Calculated properties

When Ca₄NBiTe [Cmcm, No. 63] is calculated with PET-OMAD-S (machine-learned potential), the ΔEf is -1.25 eV/atom.
When KGaPH [P3m1] is calculated with LDA, the ΔEf is -0.46 eV/atom.
When Si₇C [Pm, No. 6] is calculated with r²SCAN, the ΔEf is 0.17 eV/atom.
We ran SevenNet-0 (machine-learned potential) on the strontium platinum phosphide SrPtP [P-6m2, No. 187] and found that its ΔEf is -1.13 eV/atom.
Measurements on AlN (P63mc) find a formation enthalpy of -76.1 kcal/mol (298 K, dissociation pressure). When wurtzite AlN [P6₃mc, No. 186] is calculated with HSE (remark: doubtful: it includes the strain energy of another functional's geometry), the ΔEf is -1.56 eV/atom.
When AgCu₂SbTe₄ [I-42m, No. 121] is calculated with SevenNet-l3i5 (machine-learned potential), the ΔEf is -0.08 eV/atom.
We ran r²SCAN on the silver aluminum sulfide AgAlS₂ [P-4m2, No. 115] and found that its ΔEf is -0.90 eV/atom.
When Pb3SnO [Pm-3m] is calculated with rMS-RPBEl, the ΔEf is -0.21 eV/atom.
We ran HSE on MgAg₂SiSe₄ [I-42m, No. 121] and found that its ΔEf is -0.63 eV/atom.
When the Ir-Ag-Cu compound IrAg₂Cu₃ [P2/m, No. 10] is calculated with HSE, the ΔEf is 0.19 eV/atom.
When the lead mercury zinc selenide PbHg₂ZnSe₄ [Pm, No. 6] is calculated with PET-MAD-S 1.6 (machine-learned potential), the ΔEf is -0.42 eV/atom.
When InGa₄SbP₄ [Cm, No. 8] is calculated with PET-MAD-S 1.6+D3(BJ) (machine-learned potential), the ΔEf is -0.39 eV/atom.
When the magnesium cadmium telluride Mg₂Cd₅Te₇ [R3m, No. 160] is calculated with GGA-PBEsol, the ΔEf is -0.51 eV/atom.
When the potassium scandium fluoride KSc₂F₇ [Cmmm, No. 65] is calculated with PET-MAD-S 1.6 (machine-learned potential), the ΔEf is -4.09 eV/atom.
We ran BEEF-vdW on Ta₃TiCN₃ [P4mm, No. 99] (remark: doubtful: it includes the strain energy of another functional's geometry) and found that its ΔEf is -0.95 eV/atom.
We ran r²SCAN on the Y-Mn-Ga compound YMn₂Ga₂ [I4/mmm, No. 139] (remark: not the ground state) and found that its ΔEf is -0.45 eV/atom.
When the niobium nickel arsenide NbNiAs [P-62m, No. 189] is calculated with LDA (remark: doubtful: it includes the strain energy of another functional's geometry), the ΔEf is -0.55 eV/atom.
We ran r²SCAN on the sodium lithium bromide Na₃LiBr₄ [Pm-3m, No. 221] and found that its ΔEf is -1.87 eV/atom.
When Cu₃Ga₃SiSe₈ [P-4, No. 81] is calculated with r²SCAN+SOC, the ΔEf is -0.56 eV/atom.
We ran AM05 on Sn3Ge2Si3 [P3m1] and found that its ΔEf is 0.17 eV/atom.
When the silver rhodium sulfide AgRhS₂ [R-3m, No. 166] is calculated with GGA-PBEsol, the ΔEf is -0.39 eV/atom.
We ran PET-OMAD-S (machine-learned potential) on MgCu₂GeTeSe₃ [Cm, No. 8] and found that its ΔEf is -0.40 eV/atom.
We ran GGA-PBEsol on Nb₄N₄S₃O [P1, No. 1] and found that its ΔEf is -1.09 eV/atom.
When the indium gallium arsenide InGa₃As₄ [P-4m2, No. 115] is calculated with PBEsol+D3(BJ), the ΔEf is -0.22 eV/atom.